Calculated properties

crystal; symmetry; case; theory; lattice parameter a [angstrom]; unit cell dimension c [angstrom]
Ga3Te4; I41/amd; -; DFT (PBE); 8.369; 11.85
Se4SnZr; P-3m1; -; r²SCAN+D3(BJ); 3.809; 12.37
Al5W; P6322; -; DFT (PBE); 4.910; 8.888
VTaSe4; P-6m2; under -0.8% of biaxial strain in the (0001) plane; PBE+D3(BJ); 3.348; 12.14